Simulation summary

Sn3ZnO4 in Pmm2 was studied in optB88-vdW, where its CBM effective mass equals 0.49 m_e.

Within LDA, Al5As3Sb2 in Imm2 (in the Ga5As3Sb2 lattice) is found to have a calculated E_gap of 0.7 eV.

Zn8SSe7 in P3m1 was studied in AM05, where its calculated Eg^dir equals 1.338 eV.

Al4GaAs4Sb in I-4m2 was studied in r²SCAN, where its calculated Eg^dir equals 1.277 eV.